Relaxed structures from a DFT study of atomic N adsorbed on bare IrO2(110)

They can include metastable forms and reference structures, such as a clean host or a free molecule. Learned potentials proposed many of the starting structures, and made any amorphous part.

A slab (Ir36NO72), relaxed in RPBE with the first 36 atoms held:
109
Lattice="11.5876 0 0 -4.448 10.6999 0 0 0 26.4394" pbc="T T F"
O 0 0 5.085
O 8.915 1.784 5.085
O 6.243 3.566 5.085
O 3.569 5.35 5.085
O 0.897 7.134 5.085
O -1.776 8.916 5.085
O 2.438 0.76 6.315
Ir 4.457 0.892 6.315
Ir 10.251 0.892 6.315
O 6.477 1.023 6.315
O -0.234 2.543 6.315
Ir 1.785 2.675 6.315
Ir 7.579 2.675 6.315
O 3.804 2.807 6.315
O 8.681 4.327 6.315
Ir -0.888 4.458 6.315
Ir 4.905 4.458 6.315
O 1.132 4.589 6.315
O 6.008 6.109 6.315
Ir 2.233 6.242 6.315
Ir 8.027 6.242 6.315
O -1.542 6.373 6.315
O 3.335 7.893 6.315
Ir -0.439 8.024 6.315
Ir 5.355 8.024 6.315
O 7.373 8.157 6.315
O 0.663 9.677 6.315
Ir -3.112 9.808 6.315
Ir 2.683 9.808 6.315
O 4.701 9.939 6.315
O 0 0 7.544
O 8.915 1.784 7.544
O 6.243 3.566 7.544
O 3.569 5.35 7.544
O 0.897 7.134 7.544
O -1.776 8.916 7.544
O 4.335 0.708 8.278
O 1.67 2.5 8.278
O -1.003 4.288 8.278
O 7.911 6.067 8.278
O 5.242 7.853 8.278
O 2.565 9.634 8.278
O 6.866 1.608 9.464
Ir 3.092 1.738 9.514
Ir 8.884 1.739 9.537
O 4.195 3.39 9.464
Ir 0.42 3.523 9.511
Ir 6.212 3.521 9.536
O 1.524 5.175 9.462
Ir 3.541 5.304 9.537
Ir 9.334 5.308 9.514
O -1.148 6.96 9.476
Ir 0.87 7.087 9.54
Ir 6.664 7.089 9.514
O 7.765 8.744 9.476
Ir 3.989 8.873 9.511
O 5.091 10.526 9.462
Ir 1.316 10.655 9.514
Ir 7.108 10.657 9.54
O 1.987 0.086 9.608
O -0.685 1.87 9.594
O 8.231 3.654 9.598
O 5.56 5.436 9.598
O 2.888 7.218 9.594
Ir -1.805 8.872 9.551
O 0.214 9.001 9.608
O 4.505 0.962 10.755
O 1.839 2.758 10.753
O -0.836 4.535 10.754
O 8.085 6.327 10.758
O 5.406 8.101 10.754
O 2.739 9.89 10.753
O 8.851 1.684 11.532
O 6.177 3.467 11.531
O 3.504 5.252 11.532
O 0.853 7.022 11.525
O 7.054 10.615 11.525
O -1.839 8.82 11.568
Ir 4.389 0.789 12.709
Ir 1.712 2.564 12.701
Ir -0.963 4.342 12.699
Ir 7.947 6.12 12.708
Ir 5.277 7.911 12.699
Ir 2.608 9.698 12.701
O 2.379 0.671 12.85
Ir 10.173 0.782 12.796
O -0.298 2.442 12.807
Ir 7.505 2.565 12.79
O 8.614 4.222 12.8
Ir 4.834 4.347 12.79
O 5.938 6.008 12.8
Ir 2.163 6.127 12.796
O 3.267 7.795 12.807
Ir -0.506 7.907 12.837
O 0.605 9.587 12.85
Ir -3.194 9.701 12.837
O 6.403 0.909 12.852
O 3.727 2.695 12.852
O 1.052 4.471 12.861
O -1.625 6.24 12.896
O 7.284 8.027 12.896
O 4.623 9.82 12.861
O 8.851 1.688 13.964
O 6.179 3.471 13.967
O 3.507 5.254 13.964
O 0.851 7.023 13.985
O 7.057 10.614 13.985
N -1.845 8.812 14.051
O -1.829 8.836 15.257
